According to RPBE, diffusion of the pair of substitutional W and a vacancy on Al sites along the Σ5 (310)[001] symmetric tilt grain boundary in L12 Al3Sc (remark: not checked against measurements) has a defect segregation energy with respect to bulk Al$_{3}$Sc (negative = bound) of -2.24 eV.
According to r²SCAN, diffusion of the Al self-interstitial along the coincidence interface of Al3Sc(111) with N-terminated wurtzite AlN(000-1) (4:13 coincidence cell, rotation angle 13.9°, AlN strained by 3.2% and 3.2%) (remark: this method missed its lab check; an idealized interface) has a defect segregation energy with respect to bulk Al$_{3}$Sc (negative = bound) of -2.87 eV.